Simulation summary

Compound; Space group; System; Functional; Remark; Result
SnGeSe2; Pmc21, No. 26; +2% [100] uniaxial strain; PBE; -; hole mass (harmonic mean over directions) 0.361 m_e
TiZrCaSrO6; P-42c, No. 112; uniaxial strain ∥ [001]: +2%, transverse dimensions constant; LDA; -; "hole mass (harmonic mean over directions) 1.077 m_e; energy relative to the unstrained cell 5.699 meV/atom; uniaxial stress, positive in tension 7.251 GPa"
Al2PbS4; Cccm, No. 66; +2% isotropic strain within the (001) plane; LDA; -; hole mass (harmonic mean over directions) 0.753 m_e
Fe3GaO6; R3, No. 146; in the unit cell of InFe3O6; PBE+U; -; "hole mass (harmonic mean over directions) 1.798 m_e; largest spin moment on one atom 4.216 μB"
InSc2YN4; R-3m, No. 166; -1.2% [0001] uniaxial strain; optB88-vdW; -; hole mass (harmonic mean over directions) 0.545 m_e
AlScN2; P3m1; -; PBEsol; -; hole mass (harmonic mean over directions) 0.461 m_e
SnMgO2; Pm, No. 6; -; PBE+D3(BJ); doubtful; hole mass (harmonic mean over directions) 2.531 m_e
Ti2SrBaO6; Pm, No. 6; +3% [100] uniaxial strain; PBE; doubtful; hole mass (harmonic mean over directions) 1.271 m_e
TaYO4; P-4m2, No. 115; -; r2SCAN; doubtful; hole mass (harmonic mean over directions) 1.389 m_e
NaO; Immm; -1.2% biaxial strain in the (010) plane; PBE; -; "hole mass (harmonic mean over directions) 2.857 m_e; energy relative to the unstrained cell 1.426 meV/atom; mean in-plane stress, positive in tension -1.206 GPa"
MgCd3Zn3O7; Cm; +0.8% uniaxial strain along [001]; revPBE+D3; doubtful; hole mass (harmonic mean over directions) 0.381 m_e
HgZnMg2STe3; Pmm2, No. 25; +1% (001) biaxial strain, out-of-plane dimension fixed; PBEsol; -; "hole mass (harmonic mean over directions) 0.519 m_e; energy relative to the unstrained cell 1.600 meV/atom; mean in-plane stress, positive in tension 0.907 GPa"
Ga4AlNAs4; I-4m2; -; PBE+D3(BJ); doubtful: the gap is so narrow that the bands may be inverted; hole mass (harmonic mean over directions) 0.078 m_e
ZnCd2BeSe4; Pm, No. 6; +1.5% isotropic strain within the (100) plane; revPBE; -; hole mass (harmonic mean over directions) 0.299 m_e
BaTiO3; C2221; +1.6% biaxial strain in the (001) plane; PBEsol; -; "hole mass (harmonic mean over directions) 1.766 m_e; energy relative to the unstrained cell 5.267 meV/atom; mean in-plane stress, positive in tension 4.186 GPa"
InSc2AlO6; R3; +0.5% biaxial strain in the (0001) plane; PBEsol; -; "hole mass (harmonic mean over directions) 1.237 m_e; mean in-plane stress, positive in tension 1.906 GPa"
TiSi2O6; C2; -; PBE; -; hole mass (harmonic mean over directions) 2.671 m_e
CaCl2; -; freestanding sheet, -3% in-plane uniaxial strain perpendicular to the shortest lattice vector; PBEsol; doubtful; hole mass (harmonic mean over directions) 3.161 m_e
Al2LuYO6; P-3m1, No. 164; -; revTPSS; -; hole mass (harmonic mean over directions) 1.150 m_e
Cu6Na3K3As4; Cm, No. 8; -2.25% (001) biaxial strain, out-of-plane dimension fixed; PBEsol; -; "hole mass (harmonic mean over directions) 0.423 m_e; energy relative to the unstrained cell 5.324 meV/atom; mean in-plane stress, positive in tension -1.754 GPa"
MgPbS2; P3m1, No. 156; -; PBEsol; -; hole mass (harmonic mean over directions) 0.628 m_e
cubic SnCsBr3; -; -; r2SCAN; -; hole mass (harmonic mean over directions) 0.058 m_e
HfSnS4; P-3m1; +1.6% uniaxial strain along [11-20]; optB88-vdW; -; hole mass (harmonic mean over directions) 0.890 m_e
alpha-GaAsO4; P3121; -2% biaxial strain in the (0001) plane; PBE; doubtful; hole mass (harmonic mean over directions) 3.528 m_e
Hf2PbBaO6; P4/mmm, No. 123; +1.6% isotropic strain within the (001) plane; PBEsol; doubtful; "hole mass (harmonic mean over directions) 1.500 m_e; energy relative to the unstrained cell 8.036 meV/atom"
SbFeO2F2; C2/c; -1% biaxial strain in the (100) plane; r2SCAN; doubtful; hole mass (harmonic mean over directions) 1.273 m_e
BaSrF2Cl2; Imma; +1.5% uniaxial strain along [001], other dimensions held; PBE; -; "hole mass (harmonic mean over directions) 1.589 m_e; energy relative to the unstrained cell 0.600 meV/atom; uniaxial stress, positive in tension 0.797 GPa"
Ti2ZrBa3O9; Pmm2, No. 25; at 3 gigapascals; PBE; doubtful; hole mass (harmonic mean over directions) 1.222 m_e
2H-MoTe2; P63/mmc, No. 194; -1.5% isotropic strain within the (0001) plane; rev-vdW-DF2; -; "hole mass (harmonic mean over directions) 0.755 m_e; energy relative to the unstrained cell 5.700 meV/atom; mean in-plane stress, positive in tension -2.384 GPa"
hexagonal BN; -; +3% (0001) biaxial strain, out-of-plane dimension fixed; SCAN; doubtful; hole mass (harmonic mean over directions) 1.003 m_e
P2S5; Fdd2, No. 43; -; BLYP; doubtful; hole mass (harmonic mean over directions) 1.379 m_e
Ba2SrF6; P-3m1, No. 164; -; PBEsol; doubtful; hole mass (harmonic mean over directions) 5.663 m_e